formula, system, functional, remark, result
rupture of the Ge–O linkage of GeH₃-OH by HF acting together with H₃O⁺ in water, "3 additional explicit water molecules, 1 M preassociated etchant, associative pathway", PBE0-D3(BJ)/SMD//B3LYP-D4, "this method missed its lab check; the change with temperature is unreliable; rough, as its top isn't a saddle", "log10 of the Eyring rate per bond in s⁻¹ (80 °C, 1 mol/L of preassociated etchant) 9.1"
HF-induced Si–N bond scission at the Si(NH₂)₂-NH unit of the silicon nitride model ring Si(NH₂)₂NH(SiH₂NH)₃ in water, "3 additional explicit water molecules, 1 M etchant, associative mechanism", ωB97M-V/C-PCM//B3LYP-D4, "this method missed its lab check; the change with temperature is unreliable; probably overstates the barrier, as another protonated group would leave first; ωB97M-V's Si-N barriers are far below those from measured etch rates", "log10 of the Eyring rate per bond in s⁻¹ (80 °C, 1 mol/L of etchant) 4.0"
nucleophilic cleavage of the Si–Cl bond in Si(SiH₃)₃–Cl (a cluster model for Si following a halogen etch) by the F⁻ anion in aqueous media, "1 further explicit water, etchant at 1 mol/L, associative path", LC-ωPBE-D3(BJ)/SMD//B3LYP-D4, "this method missed its lab check; the change with temperature is unreliable; rough, as its top isn't a saddle; with so few waters the separated reactants lie too high, so the etchant seems too reactive", "log10 of the Eyring rate per bond in s⁻¹ (80 °C, 1 mol/L of etchant) 7.0"
acid hydrolysis of the In–As bond in the InAs cluster model In(OH)₂(H₂O)-AsH₂ by aqueous H₃O⁺, "with 3 extra water molecules treated explicitly, 1 mol L⁻¹ etchant, via hydrolysis", PBE0-D3(BJ)/SMD//B3LYP-D4, "this method missed its lab check; the change with temperature is unreliable; the metal has fewer neighbors than in many solids, so may react far more easily than its film; the metal may hold too few waters; ωB97M-V's barriers on metals are below measured ones", "log10 of the Eyring rate per bond in s⁻¹ (80 °C, 1 mol/L of etchant) -0.1; log10 of the Eyring rate per bond in s⁻¹ (160 °C, 1 mol/L of etchant) 2.3"
"breaking of the Si-O bond in a cluster model of SiO₂, Si(OH)₃-OSiH₃, on reaction with NH₃ in the aqueous phase", "3 additional explicit water molecules, 1 M etchant, associative mechanism", PBE0-D3(BJ)/SMD//B3LYP-D4, this method missed its lab check; the change with temperature is unreliable, "log10 of the Eyring rate per bond in s⁻¹ (80 °C, 1 mol/L of etchant) -4.9"
oxidation of Ge(GeH₃)(SiH₃)(OH)–SiH₃ (SiGe model cluster) at the Ge–Si bond by CH3COOOH(aq), multistep oxidation in 1 M etchant with 3 extra explicit solvent waters, LC-ωPBE-D3(BJ)/SMD//B3LYP-D4, this method missed its lab check; the change with temperature is unreliable; ωB97M-V's barriers for Ge and SiGe are far above those from measured etch rates, "log10 of the Eyring rate per bond in s⁻¹ (80 °C, 1 mol/L of etchant) -1.9"
aqueous cleavage of the Si-O bond of Si(CH3)3-OSiH3 (a cluster model of a low-k organosilicate) by NH2OH (by its O), "3 additional explicit water molecules, 1 M etchant, associative mechanism", r²SCAN-D4/SMD//B3LYP-D4, this method missed its lab check; the change with temperature is unreliable, "log10 of the Eyring rate per bond in s⁻¹ (80 °C, 1 mol/L of etchant) -4.5"
rupture of the silicon–carbon bond of the low-k organosilicate model compound Si(OH)₃-CH₃ by the NH₂O⁻ anion in an aqueous medium, "3 additional explicit water molecules, 1 M etchant, associative mechanism", ωB97M-V/C-PCM//B3LYP-D4, "this method missed its lab check; the change with temperature is unreliable; B3LYP-D4 and ωB97M-V disagree, so the saddle may be misplaced", "log10 of the Eyring rate per bond in s⁻¹ (80 °C, 1 mol/L of etchant) -7.6"
attack of HF(aq) that breaks the Si–N bond of Si(OH)₂F-NHSiH₃ (a cluster representing silicon nitride), "3 additional explicit water molecules, 1 M etchant, associative mechanism", PBE0-D3(BJ)/SMD//B3LYP-D4, this method missed its lab check; the change with temperature is unreliable; ωB97M-V's Si-N barriers are far below those from measured etch rates, "log10 of the Eyring rate per bond in s⁻¹ (80 °C, 1 mol/L of etchant) 5.1"
the aqueous cleavage of the Ge-N bond of Ge(OH)3-NH2 (a cluster model of the oxidised surface of a nitride of Ge) by HCl, "3 further explicit waters, etchant at 1 mol/L, its parts already together, associative path", ωB97M-V/C-PCM//B3LYP-D4, this method missed its lab check; the change with temperature is unreliable, "log10 of the Eyring rate per bond in s⁻¹ (80 °C, 1 mol/L of preassociated etchant) 7.7"
"aqueous cleavage of the Si-O bond of Si(OH)-O at a corner of the cube Si8O12, whose other corners bear H (a cluster model of SiO2) by HF2⁻", "3 additional explicit water molecules, 1 M etchant, associative mechanism", PBE0-D3(BJ)/SMD//B3LYP-D4, this method missed its lab check; the change with temperature is unreliable, "log10 of the Eyring rate per bond in s⁻¹ (80 °C, 1 mol/L of etchant) 2.3"
"SiF₃–OSi(OH)₃ + H2O (aqueous Si–O cleavage, SiO₂ cluster model)", "associative pathway in pure water, 3 extra explicit H2O", r²SCAN-D4/SMD//B3LYP-D4, this method missed its lab check; the change with temperature is unreliable, "log10 of the Eyring rate per bond in s⁻¹ (80 °C, in pure water) 8.3; log10 of the Eyring rate per bond in s⁻¹ (160 °C, in pure water) 7.4"
the aqueous cleavage of the Si-O bond of SiF3-OGe(OH)3 (a cluster model of SiGe's oxide) by OH⁻, "3 further explicit waters, etchant at 1 mol/L, associative path", r²SCAN-D4/SMD//B3LYP-D4, this method missed its lab check; the change with temperature is unreliable, "log10 of the Eyring rate per bond in s⁻¹ (80 °C, 1 mol/L of etchant) 3.3"
"breaking of the Si-O bond in a cluster model of SiO₂, Si(OSiH₃)(OH)₂-OSiH₃, on reaction with HF in the aqueous phase", "2 additional explicit water molecules, 1 M etchant, associative mechanism", ωB97M-V/C-PCM//B3LYP-D4, this method missed its lab check; the change with temperature is unreliable, "log10 of the Eyring rate per bond in s⁻¹ (80 °C, 1 mol/L of etchant) -0.2"
"Si(SiH₃)(OH)₂-SiH₃ + HF + AcOH (aqueous Si–Si cleavage, Si cluster model)", "3 additional explicit water molecules, 1 M preassociated etchant, associative pathway", r²SCAN-D4/SMD//B3LYP-D4, this method missed its lab check; the change with temperature is unreliable, "log10 of the Eyring rate per bond in s⁻¹ (80 °C, 1 mol/L of preassociated etchant) 2.1"
aqueous cleavage of the Si-As bond of Si(OH)3-AsH2 (a cluster model of arsenic-doped silicon) by water, "associative pathway in pure water, 3 extra explicit H2O", LC-ωPBE-D3(BJ)/SMD//B3LYP-D4, this method missed its lab check; the change with temperature is unreliable, "log10 of the Eyring rate per bond in s⁻¹ (80 °C, in pure water) 0.0; log10 of the Eyring rate per bond in s⁻¹ (160 °C, in pure water) 1.1"